Simulation summary

rev-vdW-DF2 predicts that Hf1 S2 Se2 Ta1 in C2/m, no. 12 has an E_form of -1.22 eV/atom.
PET-OMat-S (machine-learned potential) predicts that Cr1 Hf4 N5 in R-3m, no. 166 has an E_form of -1.54 eV/atom.
DFT (PBEsol) gives Br2 I2 Li2 Zn1 in P1, no. 1 an E_form of -1.24 eV/atom.
HSE06 hybrid DFT predicts that Ag2 Si1 Sn1 Te4 in Ama2, no. 40 (remark: doubtful: it includes the strain energy of another functional's geometry) has an E_form of -0.06 eV/atom.
PET-OMat-S (machine-learned potential) gives Cd2 Ga2 Y1 in I4/mmm, no. 139 an E_form of -0.19 eV/atom.
r2SCAN meta-GGA predicts that AgCu2PO4 in I-42m has an E_form of -1.25 eV/atom.
DFT-LDA gives Ag2 Mg1 Se4 Te1 in Imma, no. 74 (remark: doubtful: it includes the strain energy of another functional's geometry) an E_form of -0.30 eV/atom.
r2SCAN meta-GGA gives Al1 Ca2 N1 S2 in Cmc21, no. 36 an E_form of -1.88 eV/atom.